First-principles data

Q: What does ωB97X-D3(BJ) give for gaseous Hf(OEt)⁺ (singlet, cation of: ethoxohafnium)?
A: The R_Hf–O is 1.790 Å.